Computed values

Task: estimate the SOGGA11 result for tetragonal Y₄AsSe₃ (space group I4/mmm).
Answer: density of states within about 0.4 eV of the Fermi level 0.419 states/eV per atom

Q: What does PBEsol give for ZrNi2Si2 (space group I4/mmm)?
A: The density of states within about 0.4 eV of the Fermi level is 0.606 states/eV per atom.

Task: estimate the PBEsol result for Si substituting for Ga in PtAuGa2 (space group P-3m1) (16.7% Si).
Answer: density of states within about 0.4 eV of the Fermi level 0.395 states/eV per atom

Task: estimate the r2SCAN result for triclinic La₄Y₂PSb₅ (space group P-1).
Answer: density of states within about 0.4 eV of the Fermi level 0.128 states/eV per atom and energy of mixing from La6PSb5 and Y6PSb5 in the C2/m structure 14.15 meV/atom

Q: What does r2SCAN+SOC give for a Te_Sb center in rhombohedral ordered AlAs₀.₅Sb₀.₅ (space group R-3m) (1/13 substitution)?
A: The density of states within about 0.4 eV of the Fermi level is 0.323 states/eV per atom.

Q: What does r2SCAN give for a Zn_Al center (site 7 of 7) in tetragonal Ti₅Al₁₁ (space group P4mm) (1/22 substitution)?
A: The density of states within about 0.4 eV of the Fermi level is 0.441 states/eV per atom.

Q: What does HSEsol give for Ni substituting for Cu (14-fold site) in WRuCu2Al6 (space group C2) (1 in 6)?
A: The density of states within about 0.4 eV of the Fermi level is 0.336 states/eV per atom.

Task: estimate the r2SCAN+D4 result for a neutral Ba_La center in trigonal BaLa₂Se₃ (space group P-3m1) (24-atom supercell).
Answer: density of states within about 0.4 eV of the Fermi level 0.403 states/eV per atom

Task: estimate the PBEsol result for a neutral Zrᵢ center in hexagonal Zr₃PdNiCuAl₃ (space group P-6) (27-atom supercell).
Answer: density of states within about 0.4 eV of the Fermi level 0.609 states/eV per atom

Task: estimate the SG4 result for a neutral As-on-Cu antisite in BaCuAs (space group P63/mmc) (24-atom cell).
Answer: density of states within about 0.4 eV of the Fermi level 0.225 states/eV per atom

Q: What does LDA give for hexagonal Pd₃B (space group P6₃22)?
A: The density of states within about 0.4 eV of the Fermi level is 0.375 states/eV per atom.

Task: estimate the PBEsol result for tetragonal NbCuIn₂ (space group P4/mmm).
Answer: density of states within about 0.4 eV of the Fermi level 0.318 states/eV per atom